formula  symmetry  case  method  remark  result
a-In–Ga–Zn–O with cation ratio In:Ga:Zn = 2:1:1  -  O atom (bonded to 2 In, 1 Ga and 1 Zn; 3.39 Å from the defect) at interstitial H (charge -1; as H on metal; nearest metals Zn at 1.6 Å, In at 1.8 Å, In at 3.2 Å, In at 3.4 Å and Ga at 3.5 Å)  LAK on r2SCAN geometries  such values missed their lab check; a learned potential made the glass; usually not the lowest form at this charge; includes a lasting rearrangement of the glass  nuclear quadrupole coupling constant C_Q of ¹⁷O -2.41 MHz
wurtzite beryllium monoxide  -  H<sub>O</sub>, charge -1, H relaxed off the site, like an interstitial beside a vacancy, no free-carrier scattering, 1e20 defects/cm³  r2SCAN + T-matrix and Boltzmann transport  this method missed its lab check on dopants that give free carriers; the defect's scattering is probably a little low  in-plane (⊥ c) lattice thermal conductivity at 300 K 151 W m⁻¹ K⁻¹; lattice contribution to the thermal conductivity in the c direction at 300 K 158 W m⁻¹ K⁻¹
an isolated pair of neutral Co and Hf atoms  -  lowest electronic state found, relative to the separate atoms  scalar-relativistic MP2  not checked against measurements; lacks spin-orbit coupling, which matters here; far from CCSD(T), as second order isn't enough  V(r = 1.3 Å) 16.63 eV; V(r = 1.4 Å) 5.291 eV; V(r = 1.5 Å) -1.156 eV; V(r = 1.6 Å) -4.528 eV
acetic acid adsorbed on Ge(100)-(2×1), with one OH and one H on each dimer, and every OH on the same side of the row  -  coverage 0.78 per nm², intact  r2SCAN+rVV10  not checked against measurements  energy of adsorption, negative when adsorption is favorable -0.91 eV
wurtzite CoO(0001) with 5.7 bridging OH per nm² (a model of cobalt's native oxide)  -  reaction [C2H3O2]* + Ru(tmm)(CO)3 → [C2H3O2]Ru(tmm)(CO)2* + CO (Ru(tmm)(CO)3 = tricarbonyl(trimethylenemethane)ruthenium) at a full inhibitor layer of acetic acid (bound by AcOH + OH* → C2H3O2* + H2O; 5.7 per nm²), 1.40 nm² cell  r2SCAN+rVV10  not checked against measurements  ΔE, separated reactants → adsorbed products 1.22 eV; overall reaction energy, separated reactants to separated products 1.35 eV
reaction tmeda* → CH3N(CH3)CH2CHN(CH3)CH3* + H* on Co(0001)  -  tmeda: tetramethylethylenediamine  harmonic transition-state theory on RPBE//rev-vdW-DF2  the reactant is unbound in this method, so this means little  base-10 logarithm of the forward reaction rate constant in s⁻¹ at 200 °C 9.2; base-10 logarithm of the forward reaction rate constant in s⁻¹ at 300 °C 10.1; base-10 logarithm of the forward reaction rate constant in s⁻¹ at 400 °C 10.7
Mo (molybdenum)  No. 229  unsupported (111) film with a thickness of 3 nm, made, 33 atomic layers  r2SCAN  not checked against measurements  formation energy per atom relative to the parent bulk crystal at 0 K 0.210 eV/atom; surface excess energy based on nominal area at 0 K 3.23 J m-2
SiH<sub>3</sub>N(C(CH<sub>3</sub>)(NCH<sub>3</sub>))(CH<sub>3</sub>) adsorbate on the Ni-terminated δ-Ni<sub>2</sub>Si(100) slab (bulk lattice constants b < a < c)  -  -  RPBE//rev-vdW-DF2  the same calculation in rev-vdW-DF2 missed its lab check on binding energies; some starts fell apart, so it may be short-lived  ΔG of adsorption at 200 °C and a pressure of 10 Pa, harmonic adsorbate model 0.06 eV; ΔG of adsorption at 300 °C and a pressure of 10 Pa, harmonic adsorbate model 0.38 eV; ΔG of adsorption at 400 °C and a pressure of 10 Pa, harmonic adsorbate model 0.69 eV
w-AlN:La with La at 33.3% of cation sites  -  (0001) film at -2% biaxial strain, one quasi-random Al32La16N48 cell, single domain  LDA  not checked against measurements  elastic stiffness constant C<sub>11</sub> 215 GPa; elastic stiffness constant C<sub>12</sub> 129 GPa; elastic stiffness constant C<sub>13</sub> 107 GPa; elastic stiffness constant C<sub>33</sub> 253 GPa; elastic stiffness constant C<sub>44</sub> 39 GPa
AlN (aluminium nitride)  No. 216  four-layer ABAB-stacked (hexagonal) inclusion on (111), both faces together  PBEsol on r2SCAN geometries  not checked against measurements  planar fault energy -300 mJ/m²
SiMe3(NMe2) adsorbed on amorphous SiO2 with 4.1 OH per nm²  -  coverage 0.69 per nm², intact  r2SCAN+rVV10  one small patch, and a learned potential made the glass; the surface is metastable, as it has a lower form  Q<sub>Bader</sub>(adsorbate), net 0.13 e; adsorption-induced vacuum level shift -0.50 eV
single HF molecule on freestanding graphene with a pore formed by removing one six-carbon ring and substituting N for the 6 edge atoms  -  -  HSE06-D3(BJ) on r2SCAN+rVV10 geometries  r2SCAN+rVV10 missed its lab check on the few such cases measured  physical adsorption energy (negative = energetically favorable) -0.500 eV
Si(111) with a full layer of Cl, one on each top Si atom  -  etch step (*Si)3SiCl + HCl(g) → (*Si)2SiCl2 + *SiH (HCl breaking the Si-Si back bond), 1.15 nm² cell  HSE06-D3(BJ)//r2SCAN+rVV10  not checked against measurements; other bonds change too  ΔE<sub>rxn</sub> (separated reactants → product) 1.11 eV
2L HfSe<sub>2</sub> with antiparallel AbC-AcB stacking order  -  at +4% biaxial strain, sites lettered from the bottom, anions in capitals  HSE06 on r2SCAN+rVV10 geometries  not checked against measurements  valence band maximum at the Γ point with respect to the top-surface vacuum level -6.430 eV; layer 1 character of the valence-band maximum (bottom layer = 1) 61 %; layer 2 character of the valence-band maximum (bottom layer = 1) 39 %; E<sub>CBM</sub> at M w.r.t. the vacuum above the top surface -4.716 eV; contribution of layer 1 from the bottom to the conduction band minimum 38 %; contribution of layer 2 from the bottom to the conduction band minimum 62 %
pair of neutral Si and Ir atoms in vacuum  -  lowest electronic state found, spin-unrestricted  scalar-relativistic r2SCAN  -  N↑ − N↓ at 0.6 Å separation 3; N↑ − N↓ at 0.7 Å separation 3; N↑ − N↓ at 0.8 Å separation 3; N↑ − N↓ at 0.9 Å separation 3; N↑ − N↓ at 1 Å separation 1; N↑ − N↓ at 1.1 Å separation 1
SiO2 on Si0.75Ge0.25(110) strained to Si  -  Si dangling bond (backed by three Si, a centre of the Pb family) with added H near the interface, 1.0 Å into the Si0.75Ge0.25 from interface 1  HSE06  one site in one model; a lower structure may be missing; this method missed its lab check  binding energy (positive if bound) relative to interstitial H 9.5 Å into the Si0.75Ge0.25 (Fermi level at the VBM of Si0.75Ge0.25) 2.27 eV; binding energy (positive if bound) relative to interstitial H 9.5 Å into the Si0.75Ge0.25 (Fermi level at mid-gap of Si0.75Ge0.25) 2.72 eV; binding energy (positive if bound) relative to interstitial H 9.5 Å into the Si0.75Ge0.25 (Fermi level at the CBM of Si0.75Ge0.25) 2.08 eV